Crystal & Case & Method & Remark & Result \\
\hline
V(100) deposited on Sr$_4$As$_2$O(001) & - & r2SCAN+rVV10 & this method failed a lab check: work of separation & ideal work of separation 1.23 J m-2 \\
P6222 NbSi2(0001) on Fm-3m ThO2(111) & - & r2SCAN+rVV10 & this method failed a lab check: work of separation & ideal work of separation 1.22 J m-2 \\
IrTe$_2$ in contact with 4H-SiC(0001) & - & r2SCAN with HSE06 band edges & this method failed its lab check & barrier height Φ$_{Bn}$ 1.30 eV; barrier height Φ$_{Bp}$ 1.84 eV \\
substitutional Te at the SiO$_2$/Si(001) interface, Si site, rough interface model & 1.69×10¹⁴ atoms/cm² & r²SCAN & a lone dopant may differ; an idealized interface; this method failed its lab check & impurity energy at the interface relative to the Si interior -1.43 eV; electron potential energy step due to the dopant, SiO$_2$ side minus Si side 0.12 eV \\